HSE06 on r2SCAN+rVV10 geometries gives antipolar Pbca-ZrO2 with 6.25% of the host cations replaced by magnesium and 3.12% of the oxygen sites left vacant to compensate (clamped to the polar phase's (111) plane at 0% biaxial strain, in its own lowest orientation, one quasi-random Zr30Mg2O62 cell) (remark: not checked against measurements) an energy relative to the polar orthorhombic Pca2_1 film of 0.6 meV per formula unit. r2SCAN+rVV10 gives Mg-doped tetragonal (P42/nmc) Hf0.5Zr0.5O2 with Mg on 6.25% of cation sites and compensating vacancies on 3.12% of O sites (clamped to the polar phase's (111) plane at +2% biaxial strain, in its own lowest orientation, one quasi-random Hf15Zr15Mg2O62 cell) (remark: this method missed its lab check; the tetragonal cell is distorted, and is tetragonal only on average) an energy relative to the polar orthorhombic Pca2_1 film of -9.5 meV per formula unit. r2SCAN+rVV10 gives Pca2₁ Hf0.5Zr0.5O2 with 6.25% Ca on cation sites, compensated by vacancies on 3.12% of O sites (clamped to the polar phase's (111) plane at -2% biaxial strain, in its own lowest orientation, one quasi-random Hf15Zr15Ca2O62 cell) (remark: not checked against measurements) an energy relative to the polar orthorhombic Pca2_1 film of 0.0 meV per formula unit. DFT (LDA) gives Sn-doped tetragonal ZrO2 (P42/nmc) with 6.25% of the cation sites substituted (clamped to the polar phase's (111) plane at -2% biaxial strain, in its own lowest orientation, one quasi-random Zr30Sn2O64 cell) (remark: the same calculation in r2SCAN+rVV10 missed its lab check) an energy relative to the polar orthorhombic Pca2_1 film of -10.8 meV per formula unit. DFT (LDA) gives yttrium and niobium co-doped HfO2, antipolar orthorhombic phase (Pbca), at 6.25% and 6.25% of cation sites, respectively (clamped to the polar phase's (001) plane at 0% biaxial strain, in its own lowest orientation, one quasi-random Hf28Y2Nb2O64 cell) (remark: not checked against measurements) an energy relative to the polar orthorhombic Pca2_1 film of -16.2 meV per formula unit. DFT (LDA) gives cerium-doped Hf0.5Zr0.5O2, antipolar orthorhombic phase (Pbca), dopant concentration 12.5% of cation sites (clamped to the polar phase's (001) plane at +2% biaxial strain, in its own lowest orientation, one quasi-random Hf14Zr14Ce4O64 cell) (remark: not checked against measurements) an energy relative to the polar orthorhombic Pca2_1 film of -13.6 meV per formula unit. DFT-PBEsol predicts that antipolar Pbca-HfO2 with 12.5% of the host cations replaced by scandium and 3.12% of the oxygen sites left vacant to compensate (clamped to the polar phase's (111) plane at 0% biaxial strain, in its own lowest orientation, one quasi-random Hf28Sc4O62 cell) (remark: not checked against measurements) has an energy relative to the polar orthorhombic Pca2_1 film of -5.7 meV per formula unit. DFT-PBEsol gives antipolar Pbca-Hf0.5Zr0.5O2 with 3.12% of the host cations replaced by strontium and 1.56% of the oxygen sites left vacant to compensate (clamped to the polar phase's (001) plane at -3% biaxial strain, in its own lowest orientation, one quasi-random Zr16Hf15SrO63 cell) (remark: not checked against measurements) an energy relative to the polar orthorhombic Pca2_1 film of -82.5 meV per formula unit. DFT (r2SCAN) predicts that vacancy-compensated Gd-doped HfO2 (monoclinic, P21/c) with 6.25% Gd on cation sites and 1.56% vacancies on O sites (clamped to the polar phase's (001) plane at -3% biaxial strain, in its own lowest orientation, one quasi-random Hf30Gd2O63 cell) (remark: not checked against measurements) has an energy relative to the polar orthorhombic Pca2_1 film of -29.3 meV per formula unit. r2SCAN+rVV10 gives Lu-doped tetragonal (P42/nmc) Hf0.5Zr0.5O2 with Lu on 6.25% of cation sites and compensating vacancies on 1.56% of O sites (clamped to the polar phase's (111) plane at -2% biaxial strain, in its own lowest orientation, one quasi-random Hf15Zr15Lu2O63 cell) (remark: this method missed its lab check; the tetragonal cell is distorted, and is tetragonal only on average) an energy relative to the polar orthorhombic Pca2_1 film of 2.8 meV per formula unit. HSE06 on r2SCAN+rVV10 geometries predicts that Pca2₁ HfO2 with 6.25% Ba on cation sites, compensated by vacancies on 3.12% of O sites (clamped to the polar phase's (001) plane at +2% biaxial strain, in its own lowest orientation, one quasi-random Hf30Ba2O62 cell) (remark: not checked against measurements) has an energy relative to the polar orthorhombic Pca2_1 film of -11.2 meV per formula unit. DFT (LDA) predicts that tetragonal (P42/nmc) ZrO2 with La on 6.25% of the cation sites and compensating vacancies on 1.56% of the O sites (clamped to the polar phase's (001) plane at 0% biaxial strain, in its own lowest orientation, one quasi-random Zr30La2O63 cell) (remark: the same calculation in r2SCAN+rVV10 missed its lab check) has an energy relative to the polar orthorhombic Pca2_1 film of -4.2 meV per formula unit.